Relaxed structures from a DFT study of RuOF4 adsorbed on Ru(0001) precovered with 23.6 B per nm²

They can include metastable forms and reference structures, such as a clean host or a free molecule. Learned potentials proposed many of the starting structures, and made any amorphous part.

A slab (B24F4ORu65, net moment 1 μB), relaxed in rev-vdW-DF2 with the first 32 atoms held:
94
Lattice="10.8425 0 0 -5.4212 9.3898 0 0 0 25" pbc="T T F"
Ru 0 1.565 6
Ru 2.711 1.565 6
Ru 5.421 1.565 6
Ru 8.132 1.565 6
Ru -1.355 3.912 6
Ru 1.355 3.912 6
Ru 4.066 3.912 6
Ru 6.777 3.912 6
Ru -2.711 6.26 6
Ru 0 6.26 6
Ru 2.711 6.26 6
Ru 5.421 6.26 6
Ru -4.066 8.607 6
Ru -1.355 8.607 6
Ru 1.355 8.607 6
Ru 4.066 8.607 6
Ru 1.355 0.783 8.138
Ru 4.066 0.783 8.138
Ru 6.777 0.783 8.138
Ru 9.487 0.783 8.138
Ru 0 3.13 8.138
Ru 2.711 3.13 8.138
Ru 5.421 3.13 8.138
Ru 8.132 3.13 8.138
Ru -1.355 5.477 8.138
Ru 1.355 5.477 8.138
Ru 4.066 5.477 8.138
Ru 6.777 5.477 8.138
Ru -2.711 7.825 8.138
Ru 0 7.825 8.138
Ru 2.711 7.825 8.138
Ru 5.421 7.825 8.138
Ru 0.044 1.597 10.238
Ru 5.388 1.59 10.214
Ru 8.139 1.566 10.203
Ru -1.347 3.869 10.247
Ru 6.8 3.879 10.249
Ru -2.722 6.266 10.208
Ru -0.011 6.287 10.218
Ru 2.726 6.276 10.243
Ru 5.417 6.273 10.241
Ru -1.35 8.603 10.237
Ru 2.697 1.58 10.261
Ru 1.394 3.889 10.286
Ru 4.056 3.915 10.296
Ru -4.051 8.605 10.302
Ru 1.384 8.584 10.275
Ru 4.06 8.58 10.278
Ru 6.735 0.797 12.28
Ru 9.523 0.769 12.274
Ru -1.374 5.491 12.276
Ru 1.297 5.502 12.303
Ru 4.043 0.811 12.37
Ru 5.415 3.119 12.385
Ru -0.026 3.18 12.431
Ru 6.766 5.44 12.361
Ru 0.007 7.87 12.44
Ru 8.159 3.114 12.528
Ru 4.086 5.478 12.45
Ru 5.455 7.828 12.503
Ru 1.299 0.852 12.568
Ru -2.729 7.816 12.551
Ru 2.708 7.95 12.659
Ru 2.669 3.215 12.883
B 8.142 1.389 13.692
B 2.576 6.247 13.757
B -1.232 6.823 14.005
B 5.506 0.119 14.141
B -0.062 4.718 14.111
B -3.02 6.264 14.085
B 5.819 6.312 14.148
B -1.283 8.477 14.069
B 7.167 0.027 14.248
B 4.078 2.127 14.171
B 6.15 4.362 14.211
B 7.793 4.432 14.218
B -5.049 9.117 14.175
B -3.162 9.2 14.219
B -1.406 3.579 14.304
B 4.566 3.672 14.314
B 1.575 4.802 14.295
B -4.048 7.686 14.27
B 3.482 9.362 14.258
B 2.31 1.629 14.408
B 3.206 4.837 14.526
B -1.638 5.336 14.594
B 3.815 0.586 14.682
B 4.787 5.228 14.825
O 4.697 9.293 15.1
F -1.335 2.794 15.526
F 1.612 2.033 15.604
Ru -0.214 1.24 16.541
F 0.912 0.046 17.434
F 9.015 0.835 17.392

A slab (B24F4ORu65, net moment 1.1 μB), relaxed in rev-vdW-DF2 with the first 32 atoms held:
94
Lattice="10.8425 0 0 -5.4212 9.3898 0 0 0 25" pbc="T T F"
Ru 0 1.565 6
Ru 2.711 1.565 6
Ru 5.421 1.565 6
Ru 8.132 1.565 6
Ru -1.355 3.912 6
Ru 1.355 3.912 6
Ru 4.066 3.912 6
Ru 6.777 3.912 6
Ru -2.711 6.26 6
Ru 0 6.26 6
Ru 2.711 6.26 6
Ru 5.421 6.26 6
Ru -4.066 8.607 6
Ru -1.355 8.607 6
Ru 1.355 8.607 6
Ru 4.066 8.607 6
Ru 1.355 0.783 8.138
Ru 4.066 0.783 8.138
Ru 6.777 0.783 8.138
Ru 9.487 0.783 8.138
Ru 0 3.13 8.138
Ru 2.711 3.13 8.138
Ru 5.421 3.13 8.138
Ru 8.132 3.13 8.138
Ru -1.355 5.477 8.138
Ru 1.355 5.477 8.138
Ru 4.066 5.477 8.138
Ru 6.777 5.477 8.138
Ru -2.711 7.825 8.138
Ru 0 7.825 8.138
Ru 2.711 7.825 8.138
Ru 5.421 7.825 8.138
Ru 0.035 1.596 10.206
Ru 2.725 1.565 10.238
Ru 8.132 1.579 10.202
Ru -1.368 3.883 10.245
Ru -0.008 6.283 10.224
Ru 2.709 6.278 10.219
Ru 5.438 6.266 10.237
Ru 5.41 1.577 10.265
Ru 1.376 3.917 10.268
Ru 4.046 3.902 10.283
Ru 6.798 3.885 10.251
Ru -2.731 6.255 10.251
Ru -4.047 8.594 10.297
Ru -1.351 8.612 10.252
Ru 1.387 8.574 10.299
Ru 4.053 8.577 10.256
Ru 9.543 0.764 12.233
Ru -1.361 5.527 12.339
Ru 1.327 5.494 12.333
Ru 6.781 0.716 12.396
Ru 1.301 0.791 12.413
Ru 5.355 3.086 12.403
Ru 0.002 3.163 12.362
Ru 4.096 5.454 12.374
Ru -0.046 7.835 12.442
Ru 4.098 0.811 12.453
Ru 6.728 5.473 12.477
Ru 5.443 7.815 12.489
Ru 8.112 3.056 12.582
Ru -2.769 7.861 12.629
Ru 2.652 3.226 12.653
Ru 2.739 7.872 12.69
B 8.286 1.349 13.739
B 2.696 6.096 13.792
B 2.533 1.55 13.934
B -1.284 3.9 13.892
B 6.506 3.862 13.979
B 0.25 9.332 14.01
B 3.981 2.351 14.12
B -1.294 6.975 14.07
B -1.368 8.658 14.061
B -5.312 9.252 14.101
B 7.993 4.555 14.187
B -3.013 6.335 14.169
B 3.887 9.364 14.233
B 3.497 4.427 14.287
B 0.182 4.536 14.287
B 1.8 4.705 14.316
B 5.91 6.418 14.286
B -4.157 7.84 14.333
B -3.468 9.361 14.318
B 5.113 5.031 14.356
B 2.192 9.301 14.353
B -1.455 5.428 14.64
B 5.022 3.411 14.934
B 3.499 0.622 15.029
O 1.011 9.217 15.222
F 5.439 3.027 16.266
F 3.778 0.74 16.417
Ru 5.932 0.973 16.885
F 7.697 1.536 17.137
F 0.465 8.719 17.766

A slab (B24F4ORu65, net moment 1 μB), relaxed in rev-vdW-DF2 with the first 32 atoms held:
94
Lattice="10.8425 0 0 -5.4212 9.3898 0 0 0 25" pbc="T T F"
Ru 0 1.565 6
Ru 2.711 1.565 6
Ru 5.421 1.565 6
Ru 8.132 1.565 6
Ru -1.355 3.912 6
Ru 1.355 3.912 6
Ru 4.066 3.912 6
Ru 6.777 3.912 6
Ru -2.711 6.26 6
Ru 0 6.26 6
Ru 2.711 6.26 6
Ru 5.421 6.26 6
Ru -4.066 8.607 6
Ru -1.355 8.607 6
Ru 1.355 8.607 6
Ru 4.066 8.607 6
Ru 1.355 0.783 8.138
Ru 4.066 0.783 8.138
Ru 6.777 0.783 8.138
Ru 9.487 0.783 8.138
Ru 0 3.13 8.138
Ru 2.711 3.13 8.138
Ru 5.421 3.13 8.138
Ru 8.132 3.13 8.138
Ru -1.355 5.477 8.138
Ru 1.355 5.477 8.138
Ru 4.066 5.477 8.138
Ru 6.777 5.477 8.138
Ru -2.711 7.825 8.138
Ru 0 7.825 8.138
Ru 2.711 7.825 8.138
Ru 5.421 7.825 8.138
Ru 2.702 1.57 10.224
Ru 5.396 1.591 10.205
Ru 4.048 3.896 10.249
Ru -2.711 6.246 10.249
Ru 2.678 6.291 10.204
Ru 5.454 6.267 10.221
Ru -1.355 8.59 10.244
Ru -0.006 1.564 10.251
Ru 8.163 1.58 10.265
Ru -1.366 3.885 10.258
Ru 1.383 3.914 10.29
Ru 6.817 3.903 10.258
Ru -0.015 6.284 10.267
Ru -4.04 8.614 10.262
Ru 1.381 8.58 10.279
Ru 4.039 8.613 10.297
Ru 4.098 0.771 12.326
Ru 6.742 0.775 12.29
Ru 4.061 5.5 12.277
Ru 5.453 7.808 12.315
Ru 1.396 0.826 12.374
Ru 0.041 3.123 12.376
Ru 5.395 3.123 12.378
Ru -1.353 5.534 12.431
Ru 1.335 5.466 12.365
Ru -0.027 7.83 12.447
Ru 9.565 0.711 12.474
Ru 6.728 5.475 12.472
Ru -2.811 7.855 12.54
Ru 2.705 3.202 12.594
Ru 8.093 3.052 12.697
Ru 2.7 7.845 12.753
B 8.098 1.326 13.813
B -1.208 3.819 13.843
B 5.252 4.865 13.84
B 2.722 6.033 13.812
B 2.788 1.567 13.922
B 4.539 8.381 14.047
B -1.422 8.594 14.045
B 6.632 3.873 14.11
B -1.512 6.91 14.109
B 5.357 0.281 14.196
B 3.621 4.494 14.212
B -3.523 6.561 14.243
B 1.572 9.33 14.237
B 4.467 1.979 14.299
B 0.308 4.373 14.326
B 1.922 4.553 14.28
B 8.104 4.727 14.303
B -3.095 9.353 14.261
B 3.235 9.243 14.427
B 6.212 7.817 14.495
B 5.074 3.471 14.675
B -1.089 5.28 14.707
B 3.848 0.596 15.115
O -4.041 8.913 15.282
B -2.367 6.106 15.416
F 3.704 0.416 16.521
F -2.495 6.53 16.753
Ru -3.434 8.54 17.167
F 1.313 0.798 17.724
F 5.967 7.471 17.682

A slab (B24Ru64), relaxed in rev-vdW-DF2 with the first 32 atoms held:
88
Lattice="10.8425 0 0 -5.4212 9.3898 0 0 0 25" pbc="T T F"
Ru 0 1.565 6
Ru 2.711 1.565 6
Ru 5.421 1.565 6
Ru 8.132 1.565 6
Ru -1.355 3.912 6
Ru 1.355 3.912 6
Ru 4.066 3.912 6
Ru 6.777 3.912 6
Ru -2.711 6.26 6
Ru 0 6.26 6
Ru 2.711 6.26 6
Ru 5.421 6.26 6
Ru -4.066 8.607 6
Ru -1.355 8.607 6
Ru 1.355 8.607 6
Ru 4.066 8.607 6
Ru 1.355 0.783 8.138
Ru 4.066 0.783 8.138
Ru 6.777 0.783 8.138
Ru 9.487 0.783 8.138
Ru 0 3.13 8.138
Ru 2.711 3.13 8.138
Ru 5.421 3.13 8.138
Ru 8.132 3.13 8.138
Ru -1.355 5.477 8.138
Ru 1.355 5.477 8.138
Ru 4.066 5.477 8.138
Ru 6.777 5.477 8.138
Ru -2.711 7.825 8.138
Ru 0 7.825 8.138
Ru 2.711 7.825 8.138
Ru 5.421 7.825 8.138
Ru 0.03 1.601 10.208
Ru 2.722 1.571 10.232
Ru 8.12 1.573 10.223
Ru -1.365 3.891 10.25
Ru 6.801 3.897 10.249
Ru -0.009 6.278 10.226
Ru 2.706 6.288 10.224
Ru 5.449 6.275 10.239
Ru 5.419 1.572 10.261
Ru 1.385 3.907 10.279
Ru 4.047 3.903 10.277
Ru -2.733 6.256 10.26
Ru -4.05 8.593 10.285
Ru -1.362 8.605 10.253
Ru 1.392 8.596 10.29
Ru 4.054 8.575 10.257
Ru 9.545 0.77 12.237
Ru 1.332 5.477 12.33
Ru 4.077 5.482 12.34
Ru 1.299 0.792 12.379
Ru 4.086 0.762 12.39
Ru 6.763 0.751 12.401
Ru 5.368 3.095 12.377
Ru 0.009 3.157 12.37
Ru -1.366 5.537 12.355
Ru -0.032 7.809 12.369
Ru 6.714 5.47 12.518
Ru 5.458 7.828 12.505
Ru 8.113 3.054 12.594
Ru -2.727 7.879 12.617
Ru 2.683 3.219 12.689
Ru 2.681 7.864 12.749
B 8.29 1.376 13.762
B 2.699 6.073 13.805
B 2.581 1.518 13.903
B -1.284 3.898 13.892
B 6.517 3.833 14.027
B 0.928 8.68 14.022
B -1.307 7.013 14.126
B -5.239 9.27 14.128
B 4.097 2.176 14.202
B 8.002 4.574 14.169
B -2.984 6.366 14.178
B 3.97 9.373 14.233
B 1.953 0.005 14.307
B 3.499 4.517 14.255
B 0.169 4.557 14.301
B 1.792 4.668 14.297
B 5.948 6.472 14.321
B -4.081 7.862 14.34
B 5.127 5.107 14.358
B -0.738 8.578 14.386
B 2.325 9.327 14.417
B 3.661 0.502 14.648
B 4.976 3.475 14.625
B -1.446 5.426 14.642
